When the reaction PtF3* → PtF2* + F* on Si-terminated PtSi(011) (axes b < a < c) is calculated with rev-vdW-DF2, the Pt-F distance in the transition state (breaking bond) is 2.59 Å, the magnitude of the transition state's imaginary frequency (rigid slab) is 59 cm-1, the net Bader charge on the adsorbate in the transition state is -1.70 e and the zero-point correction to the forward barrier is -0.01 eV.